amorphous InGaZnO_x (In/Ga/Zn molar ratio 4/1/1), O atom (bonded to 3 In and 2 Zn at 2.05 to 2.61 Å), no defects, quench #5 | LAK on r²SCAN geometries (remark: such values missed their lab check; a learned potential made the glass) | ¹⁷O quadrupolar coupling constant C_Q -1.79 MHz
α-quartz SiO2(10-10) with 7.6 vicinal silanols per nm², after adsorbing 3.1 HCl per nm², removal of one surface atom as H2O(g), surface area of 1.31 nm² per cell | HSE06//r²SCAN+rVV10 (remark: not checked against measurements; an upper bound) | E_rem, lowest value among the sites found, any ligands sourced from the surface 0.80 eV
CH3OH adsorbate on Ni2Al3(10-11), Al-terminated | r²SCAN+rVV10//rev-vdW-DF2 (remark: the same calculation in rev-vdW-DF2 missed its lab check on binding energies) | adsorption free energy in the harmonic approximation at 200 °C and 10 Pa 0.15 eV | adsorption free energy in the harmonic approximation at 300 °C and 10 Pa 0.38 eV | adsorption free energy in the harmonic approximation at 400 °C and 10 Pa 0.61 eV
F/Mo(100) at a coverage of 5.1 atoms/nm², recoil ejection of MoF from the surface, kick along the outward normal to the group MoF as a whole with ligands that it shared with its neighbours, which has 9 Mo-Mo and 1 F-Mo bonds to the surface and whose Mo lies 1.48 Å below the highest atom, 0.79 nm² cell at 0 K | r²SCAN+rVV10 on r²SCAN geometries (remark: the same calculation in r2SCAN missed its lab check on differences between elements' cohesive energies; r2SCAN probably overstates the slab's magnetism) | unrelaxed removal energy of neutral MoF (all atoms fixed) 7.54 eV
amorphous InGaZnO_x (In/Ga/Zn molar ratio 10/1/1), In atom (bonded to 5 O and 1 H; to 5 O without the defect; 2.31 Å from the defect) at an O vacancy holding two H (charge 0; as two H on metals; the missing O was bonded to 2 In and 1 Ga; nearest metals In at 1.8 Å, In at 2.1 Å, Ga at 2.9 Å, In at 3.2 Å and In at 3.5 Å) | r2SCAN (remark: not checked against measurements; a learned potential made the glass; with the core hole its sign may differ) | initial-state contribution to the In 1s binding energy shift from the average over In atoms in the defect-free film -0.11 eV | initial-state In 1s core-level shift (CLS) from the same atom's binding energy in the pristine structure -0.03 eV
adsorbate-free GaN(10-10), ordered monolayer of the phosphonic acid C12H11O3P (R-PO(OH)2 → RPO3H* + H*, R = biphenyl-4-yl, H* on a surface anion), Γ = 4.06 molecules nm⁻², 2/cell | rev-vdW-DF2 (remark: this kind of calculation missed its lab check; protons moved, so the layer isn't quite the equation's product) | z_max(molecules) − z_max(uncoated surface), excluding H atoms 10.6 Å
elementary reaction TiF4* → TiF3* + F* on the Si-terminated (111) surface of C54-phase TiSi2 at a preadsorbed I coverage of 5.9 nm⁻², in-plane cell area 1.36 nm² | r²SCAN+rVV10//rev-vdW-DF2 (remark: the same calculation in rev-vdW-DF2 missed its lab check on clean surfaces' barriers; the layer has a lower arrangement that the search missed; the surface itself rearranges; a lower path, on which other bonds change too, may exist; DFT didn't follow the whole path) | activation energy from the adsorbed reactant 1.67 eV | transition-state level on the energy profile, with the gas-phase reactant as zero 1.37 eV | transition-state energy relative to that on the clean surface, both referenced to the gas phase 1.49 eV
amorphous InGaZnO4 cooled from the melt at 3 K/ps, O atom (bonded to 2 In, 1 Ga and 1 Zn; to 2 In and 1 Ga without the defect; 3.23 Å from the defect) at an O vacancy (charge +2; the missing O was bonded to 2 In and 1 Ga; nearest metals In at 2.0 Å, Ga at 2.1 Å, Ga at 2.5 Å, In at 2.7 Å and Ga at 3.3 Å) | LAK on r²SCAN geometries (remark: such values missed their lab check; a learned potential made the glass) | ¹⁷O quadrupolar coupling constant C_Q -2.40 MHz
H2 adsorbed on the Rh (100) facet | r²SCAN+rVV10//rev-vdW-DF2 (remark: the same calculation in rev-vdW-DF2 missed its lab check; some starts fell apart, so it may be short-lived) | surface binding energy of the adsorbate, Eb (negative if bound) -0.08 eV
β-Si3N4(0001) with 6.0 NH2 and 6.0 NH per nm², band of the antisymmetric Si-N stretch of NH bonded to two Si (mixed with the bend of NH bonded to two Si; 9 modes per cell), 1.5 nm² cell | r²SCAN+rVV10 | mean bond length ⟨r⟩ of the stretching bonds 1.709 Å | bond-projected interatomic force constant in Cartesian coordinates 20.4 eV/Å²
diamond cubic Si, Pt_Si-Se_Si associate, charge 0, spin 1, about C3v symmetry, nucleus: Si with 1 Pt at 2.32 Å and 3 Si at 2.34 to 2.36 Å, 2.32 Å from the atom with the most spin, mean of 3 alike | HSE06 (remark: the ground state is unsure; sensitive to the k-mesh; rough, as it's sensitive to the k-mesh; the isotropic part lacks core polarization) | ²⁹Si isotropic hyperfine coupling constant -61.5 MHz | silicon-29 dipolar hyperfine coupling constant (A∥ − A_iso)/2 -9.87 MHz
GaAl3P4 (space group P-43m), Pt_i, atomically ordered alloy | DD-RSH-CAM (remark: a lower state may be missing; spin-orbit coupling matters here, and is left out; less sure for a partly filled d or f shell; this method missed its lab check) | (0/+1) charge transition level above the VBM 0.56 eV | (0/+1) charge transition level below the CBM 1.90 eV
H interstitial in amorphous Sn-Zn-O (Sn:Zn = 1:2), sample #5, 154 atoms | HISS (remark: a learned potential made the glass; not checked against measurements) | Ec − E(+1/-1) between the ground-state sites of the two charge states (q = -1: hydride only) -0.42 eV | (+1/-1) charge transition level below the conduction band minimum, between the most stable site of each charge state 0.24 eV
Ge-I, C_Ge-Si_Ge associate, exp. lattice, q = 0, C3v | HSE06 | Si–C bond length at the defect (64-site supercell, single k-point) 1.989 Å
rutile GeO2 (space group P42/mnm), vacancy of O next to a vacancy of O, charge +1, spin 1/2, about C2h symmetry, nucleus: O with 3 Ge at 1.87 to 1.92 Å, 4.45 Å from the atom with the most spin, mean of 2 alike | HSE06 | ¹⁷O isotropic hyperfine coupling constant -3.03 MHz | anisotropic ¹⁷O hyperfine coupling constant b (A∥ = a + 2b) -0.44 MHz | ¹⁷O quadrupolar coupling constant CQ 7.97 MHz | asymmetry parameter η 0.09 | Voronoi atomic spin population ρ 0.003 electrons | p-orbital spin population in the atom's PAW sphere 0.002 electrons
cubic Y2O3 (space group Ia-3), Zn on Y's site, charge -2, spin 1/2, on the Y site with 6 O at a mean 2.28 Å, about C1 symmetry, nucleus: Y with 6 O at 2.29 to 2.32 Å, 3.12 Å from the atom with the most spin | HSE06 (remark: this charge is never the stable one) | Voronoi atomic spin population ρ 0.090 electrons | atomic s spin population ρs (PAW sphere) 0.006 electrons | p-orbital spin population in the atom's PAW sphere 0.013 electrons | d-projected spin magnetization within the atom's PAW sphere 0.055 electrons | f-orbital spin population in the atom's PAW sphere 0.003 electrons
β-Ga2O3 (space group C2/m), Hf on Ga's site next to Mg on Ga's site, charge +1, spin 1/2, on the Ga site with 6 O at a mean 2.00 Å and the Ga site with 6 O at a mean 2.00 Å, about C1 symmetry | PBEsol on HSE06 geometries | integrated spin density summed over all Ga sites -0.01 electrons | integrated spin density summed over all Hf sites 0.00 electrons | integrated spin density summed over all Mg sites 0.00 electrons | integrated spin density summed over all O sites 1.02 electrons
CO2* dissociation to CO* + O* over Si-terminated HfSi(210) (lattice constants b < c < a) | r²SCAN+rVV10//rev-vdW-DF2 (remark: the same calculation in rev-vdW-DF2 missed its lab check) | activation energy from the adsorbed reactant 1.09 eV | transition-state level on the energy profile, with the gas-phase reactant as zero -0.42 eV
zinc-blende GaP (space group F-43m), S on P's site next to a vacancy of Ga, charge -1, spin 1/2, about Cs symmetry, nucleus: P with 4 Ga at 2.36 to 2.38 Å, 3.95 Å from the atom with the most spin, mean of 2 alike | PBEsol on HSE06 geometries | Voronoi atomic spin population ρ 0.025 electrons
reaction Co(acac)2* → Co(CH3C(O)CHC(CH2)O)(acac)* + H* on Si-terminated CoSi2(111) precovered with 4.0 CH3 per nm², 1.49 nm² cell, acac: acetylacetonate | RPBE//rev-vdW-DF2 (remark: the surface itself rearranges; the reactant is unbound in this method, so this means little) | activation energy from the adsorbed reactant 0.33 eV
sphalerite ZnTe, H_i, M_tot = 1 μ_B at q = 0, M_tot = 0 μ_B at q = -1 | r2SCAN (remark: one charge is never the lowest (negative U); one vibration describes it poorly; the carrier changes its orbital on the way; from an extrapolated curve; such barriers missed their lab check, and real ones can be far lower) | Eb (Marcus), electron capture, q = 0 0.00 eV | hole capture barrier Eb (classical, CCD, initial charge state q = -1) 0.25 eV | nonradiative hole capture barrier in the Marcus approximation, charge state -1 before capture 0.15 eV
hydroxylated m-HfO2(-111) with terminal and bridging OH coverages of 2.3 and 2.3 nm⁻², surface Hf atom (bonded to 6 O, and to O of the adsorbate; 1.6 Å below the adsorbate-free surface's top heavy atom; one of 3 alike) beside intact adsorbed Co(CO)3(NO), θ = 0.76 nm⁻² | r²SCAN ΔSCF on r²SCAN+rVV10 geometries (remark: its lab check passed, but had no case like this; its calibration, in a metal, may not carry over; a bond of the surface opens; less sure for a transition metal in a compound) | EB(Hf 4f7/2) (adsorbate-free surface E_vac = 0, calibrated to one experimental line) 21.50 eV
isolated indium adatom on Ru(0001) at full hydrogen coverage of the fcc hollows | rev-vdW-DF2 (remark: the same calculation in r2SCAN+rVV10 missed its lab check on metal adatoms) | atomic adsorption energy with respect to the isolated atom (negative means binding) -2.461 eV
subsurface interstitial H under the Al/Ru-terminated RuAl(110) surface, the most weakly bound atom of an adsorbed layer of 10.5 H atoms/nm² (8 per cell), with the others left on the surface, most stable site up to 2.15 Å deep | rev-vdW-DF2 | H vib. freq. (fixed host, min. of 3 modes) 888 1/cm | H vib. freq. (fixed host, 2nd highest of 3 modes) 970 1/cm | highest of the three H normal-mode frequencies in a rigid host 1766 1/cm
reaction HI* → H* + I* on Si-terminated PtSi(011) (axes b < a < c) precovered with 6.3 I per nm², in-plane cell area 1.58 nm² | r²SCAN+rVV10//rev-vdW-DF2 (remark: the same calculation in rev-vdW-DF2 missed its lab check on clean surfaces' barriers; the surface itself rearranges) | activation energy from the adsorbed reactant 0.85 eV | reverse Ea relative to isolated adsorbed products 0.84 eV | transition-state level on the energy profile, with the gas-phase reactant as zero 0.57 eV
interstitially incorporated Sb in amorphous La2O3, EF = (E_VBM + E_CBM)/2 | HSE06 on r²SCAN geometries (remark: not checked against measurements; a learned potential made the glass; this method may prefer other sites) | ground-state charge state 3 e
O/W(110) at a coverage of 10.6 atoms/nm², recoil ejection of O from the surface, oxygen at the very top of the slab, attached through 3 O–W bonds, recoiling perpendicularly outward, 0 K, 0.85 nm² cell | r²SCAN molecular dynamics (remark: this method missed its lab check on differences between elements' cohesive energies; from the kinematics of one elastic head-on hit from behind, so not a sputtering threshold) | E_min for He ions to deliver the threshold recoil 11.4 eV | E_min for Ne ions to deliver the threshold recoil 7.39 eV | E_min for Ar ions to deliver the threshold recoil 8.93 eV | E_min for Kr ions to deliver the threshold recoil 13.5 eV | E_min for Xe ions to deliver the threshold recoil 18.8 eV | threshold electron energy for knock-on ejection 50.7 keV
monoclinic ZrO2, Pd_Zr, M_tot = 1 μ_B at q = +1, M_tot = 0 μ_B at q = 0 | DD-r²SCAN (remark: the same atoms are lower as another defect; such values missed their lab check) | Eem for electron capture at q = +1 (vertical, if radiative) 3.87 eV | vertical photoionization energy for electron emission from charge state 0 6.00 eV
bare Co(0001), O atom (bonded to C, and to 2 Co of the surface) of intact adsorbed EtCOOH, coverage 1.19 per nm² | r²SCAN+rVV10 | oxygen–carbon bond length 1.25 Å | smallest r(O–Co) to a substrate atom 2.07 Å | longest O–Co bond length to the surface 2.20 Å | vertical distance above the highest heavy atom of the adsorbate-free surface 1.8 Å
gaseous MoO(NH2), name: amidooxomolybdenum | binary-encounter-Bethe (BEB) theory on G0W0 levels//ωB97X-D3(BJ) (remark: not checked against measurements) | total electron impact ionisation cross-section at 8 eV 0.0250 Å² | total electron impact ionisation cross-section at 10 eV 0.427 Å² | total electron impact ionisation cross-section at 12 eV 1.06 Å² | total electron impact ionisation cross-section at 15 eV 2.41 Å² | total electron impact ionisation cross-section at 20 eV 4.57 Å² | total electron impact ionisation cross-section at 30 eV 7.33 Å²
sapphire (Al2O3), Tc_Al, M_tot = 2 μ_B at q = 0, M_tot = 1 μ_B at q = -1 | HSE06 (remark: such energies were too low in their lab check) | Eem for electron capture at q = 0 (vertical, if radiative) 1.58 eV | vertical photoionization energy for electron emission from charge state -1 3.73 eV | vertical transition energy for radiative hole capture, initial charge state -1 4.38 eV | Franck-Condon photoionization energy for hole release from charge 0 6.53 eV
gas-phase ion-pair formation e⁻ + MnCp(C2Me2)(CO) → MnCp(CO)⁻ + MeC≡CMe⁺ + e⁻, C2Me2: 2-butyne | PBE0-D3(BJ)//ωB97X-D3(BJ) (remark: not checked against measurements; a ground state's spin is unsure) | thermochemical threshold at 0 K 9.54 eV